Computed values

compound, case, theory, remark, "ε(+2/0) − E_VBM, Ge [eV]"
Ge dangling bond (backed by two O and one Ge) with P in place of the Ge near the interface of GeO2 on Ge(001) (model 2), 1.2 Å into the amorphous GeO2 from interface 1, HSE06 hybrid DFT, one site in one model; the defect moves or rebonds away from this site; its depth differs with its charge; this method missed its lab check, 0.14